## trigonal HfTiS2Se2 (P3m1)
r2SCAN+D3(BJ) results
calculated widest gap near the Fermi level: 0.308 eV
calculated gap between filled and empty levels: 0.308 eV